MACE-MPA-0 (machine-learned potential) run on K4In3GaS8 (P1) finished: heat of formation = -0.9 eV/atom
optB86b-vdW run on Cs2KInCl6 (Fm-3m, #225) (remark: doubtful: it includes the strain energy of another functional's geometry) finished: heat of formation = -1.9 eV/atom
HSE06 run on K2SrZn2Se3S (Cm, #8) finished: heat of formation = -1.3 eV/atom
r²SCAN+D4 run on Cs2KRbAs6 (Fmm2, #42) finished: heat of formation = -0.5 eV/atom
SevenNet-l3i5+D3(BJ) (machine-learned potential) run on Cs2MgZnTl2F8 (Amm2, #38) finished: heat of formation = -2.6 eV/atom
PET-MAD-S 1.6 (machine-learned potential) run on MoAl (Fd-3m, #227) finished: heat of formation = -0.2 eV/atom
MACE-MPA-0+D3(BJ) (machine-learned potential) run on Hg4SrZn3O8 (R-3m, #166) finished: heat of formation = -1.1 eV/atom
HSE06 run on Mg6TeSe5 (C2/m) finished: heat of formation = -1.3 eV/atom